Compound & Space group & Case & Functional & Remark & Result & expt. \\
\hline
BiSc3S2Te4 & R3m & - & r²SCAN+D3(BJ) & - & formation energy per atom -1.26 eV atom⁻¹ & - \\
tetragonal SrAuGe$_{3}$ & #107 & - & PBEsol & - & B$_{0}$ 75 GPa & - \\
tetragonal Mg$_{3}$Ti$_{4}$Al & #123 & in the Mg$_{3}$Sc$_{4}$Al lattice & r2SCAN & - & N(E) within ~0.2 eV of E$_{F}$ 0.923 states/eV per atom; DOS spin polarization near E$_{F}$ 16.29 % & - \\
orthorhombic InGaS$_{2}$Se & #36 & uniaxial [010] strain of -0.75% & LDA & - & lowest Γ-point phonon frequency excluding acoustic modes (imaginary reported as negative) 38.04 1/cm & - \\
monoclinic Mg$_{2}$Al$_{3}$GaO$_{8}$ & #8 & - & WC & doubtful: it includes the strain energy of another functional's geometry & mixing enthalpy with respect to Cmcm MgAl$_{2}$O$_{4}$ and Cmcm MgGa$_{2}$O$_{4}$ 6.040 meV/atom & - \\
HgZnCd2Te4 & Pmm2 & - & Stillinger-Weber (force field) & - & Hill shear modulus 18.53 GPa; VRH Young's modulus 48.88 GPa; ω$_{max}$(Γ) of the simulation cell 258.3 1/cm; mixing enthalpy with respect to Pmm2 HgZn$_{3}$Te$_{4}$ and Pmm2 HgCd$_{3}$Te$_{4}$ 4.710 meV/atom; ν$_{VRH}$ 0.319; aggregate compressional wave velocity V$_{P}$ 3.296 km s⁻¹ & - \\
tetragonal Cs$_{2}$Na$_{2}$OAt$_{2}$ & #139 & - & SG4 & doubtful & average ε$_{∞}$ 3.736; long-wavelength refractive index n$_{∞}$ averaged over polarisation directions 1.933 & - \\
cubic Nb$_{3}$Au & #223 & - & r2SCAN & - & ω$_{max}$(Γ) of the simulation cell 212.9 1/cm; ν$_{VRH}$ 0.347; aggregate compressional wave velocity V$_{P}$ 5.034 km s⁻¹; aggregate shear-wave velocity V$_{S}$ 2.436 km s⁻¹; Θ$_{D}$ (elastic) 312.6 K & Debye temperature = 280 K (A15, calorimetric) \\
trigonal GaB$_{2}$Sb$_{3}$ & #156 & - & r2SCAN & without LO-TO splitting & highest Γ-point phonon frequency 580 1/cm & - \\
Mo2O3 & R-3c & +1.5% uniaxial strain along [11-20] & PBEsol & without LO-TO splitting & highest Γ-point phonon frequency 719 1/cm & - \\
hexagonal ScZrNi$_{4}$Al$_{2}$ & #187 & - & BLYP & - & N(E) within ~0.2 eV of E$_{F}$ 0.756 states/eV per atom & - \\
monoclinic Ga$_{2}$AlB$_{2}$Sb$_{5}$ & #8 & - & PBEsol & - & B$_{0}$ 65 GPa & - \\
orthorhombic NbW$_{3}$ & #71 & at p = 2 GPa & PBEsol & without LO-TO splitting & highest Γ-point phonon frequency 266 1/cm & - \\
orthorhombic Hf$_{2}$ZrN & #65 & - & WC & - & N(E) within ~0.2 eV of E$_{F}$ 0.453 states/eV per atom; average v$_{F}$ 3.856 10⁵ m/s & - \\
Co3PtAl4 & R3 & - & PBEsol & - & formation energy per atom -0.58 eV atom⁻¹ & - \\
cubic HfNi$_{4}$Pt & #216 & - & LAK & - & N(E) within ~0.2 eV of E$_{F}$ 0.852 states/eV per atom & - \\
RbSrMgIn & F-43m & on the lattice of BaSrMgIn & r2SCAN & - & computed electronic band gap 0.00 eV & - \\
orthorhombic GaAl$_{3}$AsSb$_{3}$ & #38 & at p = 1 GPa & PET-OMAD-S (machine-learned potential) & without LO-TO splitting & highest Γ-point phonon frequency 353 1/cm & - \\
tetragonal Mg$_{4}$Au$_{3}$Ga & #123 & - & PBEsol & - & B$_{0}$ 78 GPa & - \\
trigonal CaTlSbBr$_{6}$ & #149 & - & PBEsol & - & B$_{0}$ 15 GPa & - \\
Cd4MgS5 & I-4m2 & - & PET-OMAD-S (machine-learned potential) & - & V/N 24.3 Å3/atom & - \\
tetragonal BaPdZn$_{2}$Si & #107 & - & r2SCAN & without LO-TO splitting & highest Γ-point phonon frequency 268 1/cm & - \\
SiGe & R-3m & - & HSE06 & - & computed electronic band gap 0.98 eV & Si0.5Ge0.5 (alloy, amorphous): optical gap = 1.43 eV (film, hydrogenated a-Si,Ge:H, about 50 at.% Ge, magnetron sputtered, Tauc plot) \\
trigonal LiSrRhF$_{6}$ & #149 & - & r2SCAN & without LO-TO splitting & highest Γ-point phonon frequency 550 1/cm & - \\